Crystal	Symmetry	Case	Method	DOS near E_F (about ±0.4 eV) [states/eV per atom]
Ga2AlNAs2	P3m1	on the lattice of Ga2AlNP2	BEEF-vdW	0.088